Formula, Space group, Functional, Remark, Young's modulus (Voigt–Reuss–Hill average) [GPa]
NiPdSi, P-62m, DFT (PBEsol), doubtful, 121.1